We ran r2SCAN on tetragonal Ta2Os (I4/mmm, #139) and found that its E_f is -0.35 eV/atom.
When rhombohedral Ti(CO3)2 (R-3, #148) is calculated with r2SCAN, the E_f is -1.96 eV/atom.